Computed values

Calculations on GePPd2Sr (No. 107) with DFT-PBEsol yield an elastic modulus C33 of 161.9 GPa, an elastic modulus C44 of 56.84 GPa, an orientationally averaged unscreened plasma frequency of 4.680 eV, a ħω_p,ab of 4.150 eV, a free-carrier plasma energy in the c direction of 5.591 eV and a ⟨ρλ⟩ (orientational average) of 13.63 10⁻¹⁶ Ω m².
Calculations on Ta2NbWS6 (tantalum niobium tungsten sulfide) (No. 146) with DFT-PBEsol yield an elastic modulus C33 of 267.2 GPa, an elastic modulus C44 of 132.0 GPa, a Poisson's ratio νH in the Hill approximation of 0.327, a longitudinal sound velocity vl (polycrystalline) of 5.414 km/s, a polycrystalline transverse sound velocity of 2.745 km/s and a θD^el of 355.2 K.
With rVV10, we obtain for CSe2TaV (No. 156) an elastic modulus C33 of 71.69 GPa, an elastic modulus C44 of 17.22 GPa and a Poisson's ratio νH in the Hill approximation of 0.242.
Calculations on ZrNbN2 (P-6) with DFT-PBEsol yield an elastic modulus C33 of 509.7 GPa, an elastic modulus C44 of 138.0 GPa, a Poisson's ratio νH in the Hill approximation of 0.278, a longitudinal sound velocity vl (polycrystalline) of 7.773 km/s, a polycrystalline transverse sound velocity of 4.309 km/s and a θD^el of 624.0 K.
Calculations on ordered ZrSe1.5Te0.5 (No. 156) with rVV10 yield an elastic modulus C33 of 44.21 GPa, an elastic modulus C44 of 11.45 GPa and a Poisson's ratio νH in the Hill approximation of 0.244.
Calculations on ScRhGaAl4 (P4/mmm) with DFT-PBEsol yield an elastic modulus C33 of 199.2 GPa, an elastic modulus C44 of 69.44 GPa, a Poisson's ratio νH in the Hill approximation of 0.240, a longitudinal sound velocity vl (polycrystalline) of 6.496 km/s, a polycrystalline transverse sound velocity of 3.801 km/s and a θD^el of 492.1 K.
Calculations on intermetallic Sc2HfIr2 (No. 164) with DFT-PBEsol yield an elastic modulus C33 of 184.8 GPa, an elastic modulus C44 of 67.85 GPa, a Poisson's ratio νH in the Hill approximation of 0.329, a longitudinal sound velocity vl (polycrystalline) of 4.434 km/s, a polycrystalline transverse sound velocity of 2.241 km/s and a θD^el of 278.8 K.
Calculations on AuO2Rb5Te (No. 123) with DFT-PBEsol yield an elastic modulus C33 of 53.42 GPa, an elastic modulus C44 of 6.65 GPa, a Poisson's ratio νH in the Hill approximation of 0.302, a longitudinal sound velocity vl (polycrystalline) of 2.864 km/s, a polycrystalline transverse sound velocity of 1.524 km/s and a θD^el of 157.9 K.
Calculations on Ag2AlInPd2Zr2 (No. 115) with DFT-PBEsol yield an elastic modulus C33 of 152.0 GPa, an elastic modulus C44 of 63.76 GPa, a Poisson's ratio νH in the Hill approximation of 0.398, a longitudinal sound velocity vl (polycrystalline) of 4.534 km/s, a polycrystalline transverse sound velocity of 1.868 km/s and a θD^el of 242.6 K.
With DFT-PBEsol, we obtain for intermetallic SrPtZn (No. 187) an elastic modulus C33 of 67.77 GPa, an elastic modulus C44 of 27.22 GPa, an orientationally averaged unscreened plasma frequency of 4.833 eV, a ħω_p,ab of 5.323 eV, a free-carrier plasma energy in the c direction of 3.660 eV and a ⟨ρλ⟩ (orientational average) of 16.94 10⁻¹⁶ Ω m².
Calculations on K2AlF6 (potassium aluminum fluoride) (No. 164) with DFT-PBEsol yield an elastic modulus C33 of 38.56 GPa, an elastic modulus C44 of 11.26 GPa, a Poisson's ratio νH in the Hill approximation of 0.320, a longitudinal sound velocity vl (polycrystalline) of 3.944 km/s, a polycrystalline transverse sound velocity of 2.029 km/s and a θD^el of 281.3 K.
With HISS, we obtain for ordered Mg0.5Zn1.5Ni (No. 191) an elastic modulus C33 of 219.8 GPa, an elastic modulus C44 of 49.25 GPa, a Poisson's ratio νH in the Hill approximation of 0.309, a longitudinal sound velocity vl (polycrystalline) of 5.057 km/s, a polycrystalline transverse sound velocity of 2.661 km/s and a θD^el of 364.6 K.
With DFT-PBEsol, we obtain for HgSnAsSb (R3m) an elastic modulus C33 of 71.78 GPa, an elastic modulus C44 of 10.57 GPa, a Poisson's ratio νH in the Hill approximation of 0.343, a longitudinal sound velocity vl (polycrystalline) of 3.113 km/s, a polycrystalline transverse sound velocity of 1.523 km/s and a θD^el of 161.9 K.
Calculations on BaSe (barium selenide) (No. 194) with DFT (r2SCAN) yield an elastic modulus C33 of 88.57 GPa, an elastic modulus C44 of 21.92 GPa, a Poisson's ratio νH in the Hill approximation of 0.272, a longitudinal sound velocity vl (polycrystalline) of 3.602 km/s, a polycrystalline transverse sound velocity of 2.016 km/s and a θD^el of 201.8 K.
With DFT-PBEsol, we obtain for ScInS2 (scandium indium sulfide) (No. 166) an elastic modulus C33 of 111.3 GPa, an elastic modulus C44 of 28.21 GPa, a Poisson's ratio νH in the Hill approximation of 0.258, a longitudinal sound velocity vl (polycrystalline) of 4.728 km/s, a polycrystalline transverse sound velocity of 2.701 km/s and a θD^el of 321.0 K.
Calculations on intermetallic LaZrCo2 (No. 123) with DFT-PBEsol yield an elastic modulus C33 of 190.2 GPa, an elastic modulus C44 of 4.24 GPa and a Poisson's ratio νH in the Hill approximation of 0.425.
With DFT-PBEsol, we obtain for intermetallic Ti3Mo3PdAl (No. 146) an elastic modulus C33 of 281.3 GPa, an elastic modulus C44 of 98.89 GPa, a Poisson's ratio νH in the Hill approximation of 0.306, a longitudinal sound velocity vl (polycrystalline) of 6.271 km/s, a polycrystalline transverse sound velocity of 3.314 km/s and a θD^el of 444.7 K.
With DFT-PBEsol, we obtain for intermetallic Pt8Pd2ZnHg (No. 139) an elastic modulus C33 of 303.6 GPa, an elastic modulus C44 of 70.30 GPa, a Poisson's ratio νH in the Hill approximation of 0.386, a longitudinal sound velocity vl (polycrystalline) of 4.120 km/s, a polycrystalline transverse sound velocity of 1.777 km/s and a θD^el of 241.7 K.
With DFT-PBEsol, we obtain for SrLaCu2Sb2 (strontium lanthanum copper antimonide) (No. 164) an elastic modulus C33 of 82.24 GPa, an elastic modulus C44 of 38.57 GPa, an orientationally averaged unscreened plasma frequency of 2.463 eV, a ħω_p,ab of 2.912 eV, a free-carrier plasma energy in the c direction of 1.114 eV and a ⟨ρλ⟩ (orientational average) of 31.86 10⁻¹⁶ Ω m².
Calculations on BaIr2O6 (barium iridium oxide) (No. 162) with DFT (LDA) yield an elastic modulus C33 of 89.41 GPa, an elastic modulus C44 of 38.45 GPa, a Poisson's ratio νH in the Hill approximation of 0.355, a longitudinal sound velocity vl (polycrystalline) of 4.308 km/s, a polycrystalline transverse sound velocity of 2.044 km/s and a θD^el of 281.5 K.
Calculations on GeMgN2 (No. 156) with DFT-PBEsol yield an elastic modulus C33 of 276.8 GPa, an elastic modulus C44 of 54.61 GPa, a Poisson's ratio νH in the Hill approximation of 0.279, a longitudinal sound velocity vl (polycrystalline) of 7.340 km/s, a polycrystalline transverse sound velocity of 4.066 km/s and a θD^el of 589.4 K.
Calculations on Pt2S3Se3Zr (No. 156) with rVV10 yield an elastic modulus C33 of 37.15 GPa, an elastic modulus C44 of 17.71 GPa and a Poisson's ratio νH in the Hill approximation of 0.244.
With DFT-PBEsol, we obtain for BCCs (No. 194) an elastic modulus C33 of 205.0 GPa, an elastic modulus C44 of 45.42 GPa, a Poisson's ratio νH in the Hill approximation of 0.201, a longitudinal sound velocity vl (polycrystalline) of 6.186 km/s, a polycrystalline transverse sound velocity of 3.784 km/s and a θD^el of 509.2 K.
With DFT-PBEsol, we obtain for Ti4Mg3 (P6/mmm) an elastic modulus C33 of 142.6 GPa, an elastic modulus C44 of 19.52 GPa, a Poisson's ratio νH in the Hill approximation of 0.341, a longitudinal sound velocity vl (polycrystalline) of 5.818 km/s, a polycrystalline transverse sound velocity of 2.855 km/s and a θD^el of 362.2 K.
With DFT-PBEsol, we obtain for Ti7TaC4 (R3m) an elastic modulus C33 of 310.6 GPa, an elastic modulus C44 of 62.93 GPa, a Poisson's ratio νH in the Hill approximation of 0.295, a longitudinal sound velocity vl (polycrystalline) of 6.441 km/s, a polycrystalline transverse sound velocity of 3.473 km/s and a θD^el of 489.8 K.
Calculations on Y2GaAlC (P4/mmm) with DFT-PBEsol yield an elastic modulus C33 of 195.7 GPa, an elastic modulus C44 of 79.38 GPa, a Poisson's ratio νH in the Hill approximation of 0.212, a longitudinal sound velocity vl (polycrystalline) of 6.155 km/s, a polycrystalline transverse sound velocity of 3.720 km/s and a θD^el of 460.6 K.
With DFT-PBEsol, we obtain for intermetallic Ta2W3Ti2 (No. 166) an elastic modulus C33 of 321.2 GPa, an elastic modulus C44 of 62.06 GPa, a Poisson's ratio νH in the Hill approximation of 0.357, a longitudinal sound velocity vl (polycrystalline) of 4.591 km/s, a polycrystalline transverse sound velocity of 2.165 km/s and a θD^el of 286.9 K.
Calculations on B6Hf2Si (No. 191) with DFT-PBEsol yield an elastic modulus C33 of 312.1 GPa, an elastic modulus C44 of 184.7 GPa, a Poisson's ratio νH in the Hill approximation of 0.182, a longitudinal sound velocity vl (polycrystalline) of 6.936 km/s, a polycrystalline transverse sound velocity of 4.323 km/s and a θD^el of 668.8 K.
With DFT-PBEsol, we obtain for Sr2Co2GaGe (strontium cobalt gallium germanide) (No. 99) an elastic modulus C33 of 14.57 GPa, an elastic modulus C44 of 25.03 GPa, a Poisson's ratio νH in the Hill approximation of 0.186, a longitudinal sound velocity vl (polycrystalline) of 3.250 km/s, a polycrystalline transverse sound velocity of 2.018 km/s and a θD^el of 236.8 K.
With rVV10, we obtain for HfPtS3Te (No. 156) an elastic modulus C33 of 36.90 GPa, an elastic modulus C44 of 11.22 GPa and a Poisson's ratio νH in the Hill approximation of 0.258.
With DFT-PBEsol, we obtain for ordered Cd0.8Hg0.2Te (No. 160) an elastic modulus C33 of 67.73 GPa, an elastic modulus C44 of 12.22 GPa, a Poisson's ratio νH in the Hill approximation of 0.347, a longitudinal sound velocity vl (polycrystalline) of 3.106 km/s, a polycrystalline transverse sound velocity of 1.503 km/s and a θD^el of 154.9 K.
Calculations on Zn2SnSe4 (zinc tin selenide) (No. 111) with DFT-PBEsol yield an elastic modulus C33 of 63.71 GPa, an elastic modulus C44 of 35.20 GPa, a Poisson's ratio νH in the Hill approximation of 0.267, a longitudinal sound velocity vl (polycrystalline) of 3.680 km/s, a polycrystalline transverse sound velocity of 2.075 km/s and a θD^el of 235.8 K.